DFT results

Pb2Se2SnTe (P-3m1, no. 164), (10-10) in-plane biaxial strain of +1.5% by SevenNet-0 (machine-learned potential) (remark: without LO-TO splitting) → highest-frequency Γ mode without LO–TO splitting 138 cm-1
Ba2Cd2Sr (P-3m1, no. 164) by PBEsol → mean density of states in a window of roughly ±0.2 eV centred on E_F 1.202 states/eV per atom, G_H 9.08 GPa, modulus of elasticity (Hill average) 23.16 GPa, C11 28.37 GPa, C12 13.58 GPa, C13 10.55 GPa
Sc2Te (P-3m1, no. 164) by PBEsol → mean density of states in a window of roughly ±0.2 eV centred on E_F 1.553 states/eV per atom, Fermi velocity averaged over the Fermi surface 1.639 10⁵ m/s, G_H 25.31 GPa, modulus of elasticity (Hill average) 66.53 GPa, C11 97.06 GPa, C12 28.08 GPa
CuGaSe2 (R-3m, no. 166) by PBEsol → formation enthalpy -0.19 eV/atom; vs expt.: CuGaSe2 (I-42d): formation enthalpy = -316.6 kJ/mol, or -0.8203 eV/atom